{"formula": "TiNiSi2(100) surface", "sg": "Pmn21, #31", "case": "7.6 Å film", "xc": "r2SCAN", "work function φ [eV]": 4.35}